1. the reaction TaBr5(g) + 5/3 (CH3)3CNH2(g) → TaN(s) + 5/3 CH3C(CH2)CH3(g) + 1/3 N2(g) + 5 HBr(g): optB88-vdW//rev-vdW-DF2 (remark: this method missed its lab check, putting depositions too far uphill) electronic energy of reaction 4.01 eV, reaction Gibbs energy at 200 °C with all gaseous species at partial pressures of 1 bar 0.43 eV, reaction Gibbs energy at 300 °C with all gaseous species at partial pressures of 1 bar -0.16 eV, reaction Gibbs energy at 400 °C with all gaseous species at partial pressures of 1 bar -0.76 eV
2. reaction Ru(acac)2(CO)2(g) + 11/6 SiH3Cl(g) → RuSi(s) + 1/6 SiHCl3(g) + 2 CH3CHO(g) + 4/3 CH3CCH(g) + 2/3 SiCl2(g) + 4 CO(g) + 3 H2(g), acac: acetylacetonate: r²SCAN+rVV10//rev-vdW-DF2 (remark: this method missed its lab check, putting depositions too far uphill) electronic energy of reaction 8.48 eV, reaction Gibbs energy at 200 °C with all gaseous species at partial pressures of 1 bar 1.69 eV, reaction Gibbs energy at 300 °C with all gaseous species at partial pressures of 1 bar 0.43 eV, reaction Gibbs energy at 400 °C with all gaseous species at partial pressures of 1 bar -0.81 eV
3. reaction Rh(MeCp)(chd)(g) + 6 NH3(g) → Rh(s) + C6H6(g) + 6 HCN(g) + 21/2 H2(g), chd: 1,3-cyclohexadiene: r²SCAN+rVV10//rev-vdW-DF2 (remark: this method missed its lab check, putting depositions too far uphill) electronic energy of reaction 14.10 eV, reaction Gibbs energy at 200 °C with all gaseous species at partial pressures of 1 bar 4.95 eV, reaction Gibbs energy at 300 °C with all gaseous species at partial pressures of 1 bar 3.54 eV, reaction Gibbs energy at 400 °C with all gaseous species at partial pressures of 1 bar 2.11 eV
4. the reaction Co(Me-amd)2(g) + 1/2 CH3OH(g) → Co(s) + 4 HCN(g) + 1/2 CO(g) + 4 CH4(g), Me-amd: N,N'-dimethylacetamidinate: RPBE//rev-vdW-DF2 (remark: this method missed its lab check, putting depositions too far uphill) electronic energy of reaction 1.27 eV, reaction Gibbs energy at 200 °C with all gaseous species at partial pressures of 1 bar -4.11 eV, reaction Gibbs energy at 300 °C with all gaseous species at partial pressures of 1 bar -5.10 eV, reaction Gibbs energy at 400 °C with all gaseous species at partial pressures of 1 bar -6.07 eV
5. reaction Ru(Me-amd)2(CO)2(g) → Ru(s) + 2 CH3CHNCH3(g) + CH2NH(g) + HCN(g) + 2 CO(g), Me-amd: N,N'-dimethylacetamidinate: r²SCAN+rVV10//rev-vdW-DF2 (remark: this method missed its lab check, putting depositions too far uphill) electronic energy of reaction 5.30 eV, reaction Gibbs energy at 200 °C with all gaseous species at partial pressures of 1 bar 1.22 eV, reaction Gibbs energy at 300 °C with all gaseous species at partial pressures of 1 bar 0.47 eV, reaction Gibbs energy at 400 °C with all gaseous species at partial pressures of 1 bar -0.28 eV
6. the reaction Ni(CH2CHCH2)Cp(g) + (CH3)2NNH2(g) → Ni(s) + 8/3 CH3CHCH2(g) + 2 HCN(g): RPBE//rev-vdW-DF2 (remark: this method missed its lab check, putting depositions too far uphill) electronic energy of reaction -0.04 eV, reaction Gibbs energy at 200 °C with all gaseous species at partial pressures of 1 bar -2.57 eV, reaction Gibbs energy at 300 °C with all gaseous species at partial pressures of 1 bar -3.05 eV, reaction Gibbs energy at 400 °C with all gaseous species at partial pressures of 1 bar -3.52 eV
7. reaction ScCp2Cl(g) + 2 SiH4(g) → ScSi(s) + 2 CpH(g) + SiH3Cl(g) + 3/2 H2(g): rev-vdW-DF2 (remark: this method missed its lab check, putting depositions too far uphill) electronic energy of reaction 1.65 eV, reaction Gibbs energy at 200 °C with all gaseous species at partial pressures of 1 bar 0.74 eV, reaction Gibbs energy at 300 °C with all gaseous species at partial pressures of 1 bar 0.54 eV, reaction Gibbs energy at 400 °C with all gaseous species at partial pressures of 1 bar 0.34 eV
8. reaction 1/2 [Cu(Me-amd)]2(g) + 1/2 CH3CH2OH(g) → Cu(s) + HMe-amd(g) + 1/2 CH3CHO(g), HMe-amd: N,N'-dimethylacetamidine, Me-amd: N,N'-dimethylacetamidinate: RPBE//rev-vdW-DF2 (remark: this method missed its lab check, putting depositions too far uphill) electronic energy of reaction -0.31 eV, reaction Gibbs energy at 200 °C with all gaseous species at partial pressures of 1 bar -0.82 eV, reaction Gibbs energy at 300 °C with all gaseous species at partial pressures of 1 bar -0.92 eV, reaction Gibbs energy at 400 °C with all gaseous species at partial pressures of 1 bar -1.02 eV